Calculated properties

MgAlCrO4 (Imma), temperature: 600 by Boltzmann equation in r2SCAN+U (remark: without scattering by spins) -> average κ_lat (r2SCAN+U, 600 K) 17.5 W m-1 K-1, minimum over directions of the lattice thermal conductivity κl at 600 K from Boltzmann transport using r2SCAN with a Hubbard U correction 16.40 W m-1 K-1, κL,max/κL,min at 600 K from the r²SCAN+U phonon BTE 1.11